* the gas-phase dissociative electron attachment e⁻ + Si5H12 → Si(SiH3)3 + SiH3⁻: B2GP-PLYP-D3(BJ)//ωB97X-D3(BJ) (remark: not checked against measurements) E_th (thermochemical, 0 K) 1.86 eV